First-principles data

formula & case & theory & reacting Ru-C distance at the transition state (shorter of two) [Å] & reacting Ru-C distance at the transition state (longer of two) [Å] & reacting Ru-Ru distance at the transition state [Å] \\
\hline
bare Ru(0001) surface & reaction Ru(tmm)(CO)3 → Ru(tmm)(CO)2* + CO* (Ru(tmm)(CO)3 = tricarbonyl(trimethylenemethane)ruthenium) at a full inhibitor layer of pyridine (bound by pyridine → pyridine*; 2.5 per nm²), less one molecule per cell,, 1.57 nm² surface unit cell & r2SCAN+rVV10 & 2.02 & 2.54 & 2.65 \\